Computed values

Cr$_{4}$Mn$_{5}$Al (P4/mmm, No. 123) by r²SCAN -> net spin moment 0.66 Bohr magnetons per atom
Zr$_{5}$Pt (P4/mmm, No. 123) by r²SCAN -> second-order elastic constant C$_{11}$ 177 GPa, second-order elastic constant C$_{12}$ 78.9 GPa, second-order elastic constant C$_{13}$ 91.4 GPa, second-order elastic constant C$_{33}$ 115 GPa, second-order elastic constant C$_{44}$ 62.0 GPa, second-order elastic constant C$_{66}$ 37.1 GPa
VCr4Ir5 (P4/mmm) by r²SCAN -> (ρλ)_max (worst transport axis) 14.5 ×10⁻¹⁶ Ω m²
EuCoOSe (P63mc) by HSE06 -> theoretical min. direct gap 0.79 eV
TaC$_{10}$N$_{2}$H$_{10}$Cl$_{4}$ (C2/m, No. 12) by r2SCAN+rVV10 shifted to the HSE06 gap -> RI at 589 nm (along b) 1.77, refractive index at 589 nm at 30° to the c axis 1.92, refractive index for 589 nm light polarised at an angle of 56° to the a-axis 2.56
CaMgAgGe2 (I-4m2) by r²SCAN -> Ag 4d electron count per atom (filled states) 9.8, occupied Ag 4d band centre relative to E$_{F}$ -5.40 eV, Ge 4s electron count per atom (filled states) 1.6, occupied Ge 4s band centre relative to E$_{F}$ -8.89 eV, Ge 4p electron count per atom (filled states) 3.8, occupied Ge 4p band centre relative to E$_{F}$ -2.80 eV
Ac$_{2}$Ti$_{2}$O$_{7}$ (Cmc2$_{1}$, No. 36) by r²SCAN -> O 2p electron count per atom (filled states) 4.8, normalized first moment of the occupied O 2p projected density of states about the VBM -1.86 eV
Pr$_{2}$Pt$_{3}$Si$_{5}$ (Ibam, No. 72) by r²SCAN -> Pr 5d electron count per atom (filled states) 2.4, occupied Pr 5d band centre relative to E$_{F}$ -3.24 eV, Pt 5d electron count per atom (filled states) 8.9, occupied Pt 5d band centre relative to E$_{F}$ -4.78 eV, Si 3p electron count per atom (filled states) 2.8, occupied Si 3p band centre relative to E$_{F}$ -4.37 eV
CsK$_{2}$BiI$_{6}$ (R3, No. 146) by r2SCAN+rVV10 -> Bi quadrupolar coupling constant C$_{Q}$ (absolute value) 12.3 MHz, highest pure quadrupole resonance frequency of bismuth 2.04 MHz
Nd2Pd2O7 (Fd-3m) by r2SCAN shifted to the HSE06 gap (remark: 4f levels left out) -> zero-frequency electronic refractive index 2.62, ε$_{inf}$ 6.89, index of refraction n for 589 nm light 2.86, photon energy at which the direct absorption coefficient reaches 1 μm⁻¹ 2.85 eV, theoretical excess of the optical onset over the energy gap 0.64 eV, photon energy at which the direct absorption coefficient reaches 10 μm⁻¹ 3.18 eV
ScIrIn$_{2}$ (Cmcm, No. 63) by r²SCAN -> plasma energy 4.32 eV, RMS Fermi velocity 5.51 ×10⁵ m/s, ρ$_{0λ}$ product 15.4 ×10⁻¹⁶ Ω m², smallest principal plasma frequency 3.89 eV, ħω_p (max) 4.95 eV, product of bulk resistivity and mean free path (ρ$_{0λ}$) along the optimal axis 12.1 ×10⁻¹⁶ Ω m²
CsSn$_{2}$MoF$_{8}$ (P$\bar{1}$, No. 2) by r2SCAN+U -> ΔH$_{f}$ -2.64 eV/atom
AgIn$_{5}$Te$_{8}$ (C2, No. 5) by r2SCAN+rVV10 -> electron DOS effective mass 0.14 m₀, effective density of states in the conduction band at 300 K 1.3e+18 per cm³, CB1–CB2 separation 0.66 eV, effective mass of holes 0.57 m₀, density of states effective mass of holes 0.72 m₀, N$_{v}$ at 300 K 1.5e+19 per cm³
SiC (P6$_{3}$mc, No. 186) by HSE06 -> theoretical E$_{g}$ 2.87 eV [experiment: SiC (4H, P63mc): band gap 3.26 eV (below 5 K)]
Cs2BO3 (P63/mmc) by r²SCAN -> net spin moment 0.17 Bohr magnetons per atom
Sr$_{2}$ZrPd$_{3}$Sb$_{4}$ (P$\bar{4}$m2, No. 115) by r²SCAN -> average interband ε₂ between 800 and 2500 nm 13
MnBPO$_{4}$(OH)$_{2}$ (P3$_{2}$21, No. 154) by r2SCAN+U -> m$_{e}$* (∥ ab) 0.56 m₀, c-axis electron effective mass 0.57 m₀
Rb$_{2}$SrV$_{3}$F$_{12}$ (C2/m, No. 12) by r2SCAN+U -> electron effective mass m$_{e}$* at 16° from the (001) normal 3.4 m₀, m$_{e}$*[010] 11 m₀
Mn$_{2}$PdS$_{4}$ (Fd$\bar{3}$m, No. 227) by r²SCAN -> real part of the relative permittivity at 633 nm -0.64, imaginary relative permittivity (2nk) at 633 nm 12
Y$_{3}$Pt$_{8}$Zn (R3m, No. 160) by r²SCAN -> density of states at the Fermi level 0.48 per eV per atom
Ba3U4O12 (C2/m) by r2SCAN+U shifted to the HSE06 gap -> RI at 589 nm (along b) 2.09, refractive index for 589 nm light polarised at an angle of 66° to the a-axis 2.23, refractive index at 589 nm at 21° to the c axis 2.29
Ba$_{2}$Pt$_{4}$SnAs$_{3}$ (P$\bar{4}$m2, No. 115) by r²SCAN -> (ρλ)_max (worst transport axis) 33.3 ×10⁻¹⁶ Ω m²
NaPd$_{3}$Si$_{2}$ (Imm2, No. 44) by r²SCAN -> volume-normalized absorption cross section of a small nanosphere in water (400–700 nm) 21 μm²/μm³, volume-normalized absorption cross section of a small nanosphere in water (700–1350 nm) 5.8 μm²/μm³
SrCa$_{2}$IrO$_{6}$ (P2$_{1}$/c, No. 14) by r²SCAN -> Ca quadrupolar coupling constant C$_{Q}$ (absolute value) 3.12 MHz, highest pure quadrupole resonance frequency of calcium 0.603 MHz